First-principles data

Compound; Space group; Theory; Volume per atom [Å^3/atom]
monoclinic TaC2O4; C2/m; r2SCAN+rVV10; 14.7